Computed values

Calculations on B2 C2 Sr1 [#140] with DFT (r2SCAN) yield an E_form of -0.37 eV atom⁻¹.